DFT results

Compound  Space group  Functional  Result
cubic Cs$_{2}$SrGeBr$_{6}$  Fm$\bar{3}$m  r²SCAN+rVV10  highest NQR line (Br) 58.1 MHz
orthorhombic Ag$_{2}$HgGeTe$_{2}$S$_{2}$  Fmm2  HSE06  computed least direct gap 0.55 eV; computed band gap with spin-orbit coupling 0.42 eV; computed least direct gap with spin-orbit coupling 0.53 eV
orthorhombic Ba$_{2}$CaCu$_{4}$O$_{8}$  Cmmm  r2SCAN  quadrupole coupling size (Ca) 1.68 MHz; highest NQR line (Ca) 0.360 MHz
tetragonal K$_{4}$TlBr$_{5}$  I4/m  r²SCAN+rVV10  distance to the next valence band 1.12 eV
Cs2MgGeS4  Fddd  r2SCAN  r2SCAN gap without the coupling 3.24 eV
monoclinic Mn$_{2}$NiPt$_{8}$  C2/m  r2SCAN  states at Fermi level with spin-orbit coupling 0.84 per eV per atom; cohesive energy with spin-orbit coupling 5.06 eV/atom
triclinic C$_{36}$H$_{34}$N$_{2}$NiO$_{6}$  P$\bar{1}$  r²SCAN+rVV10  magnetisation 0.031 T
hexagonal Zr$_{6}$CuBi$_{2}$  P$\bar{6}$2m  r2SCAN  elastic constant (C11) 194 GPa; elastic constant (C12) 79.6 GPa; elastic constant (C13) 72.3 GPa; elastic constant (C33) 159 GPa; elastic constant (C44) 70.3 GPa